Computed values

[HSE03] Mn2ZnS3 (0 0 1) (space group Immm), film thickness 21.4 Å (remark: not the ground state): magnetic moment per atom = 1.67 μ_B/atom
[optB86b-vdW] RuMnO4 (space group Cmmm) (remark: doubtful): magnetic moment per atom = 0.26 μ_B/atom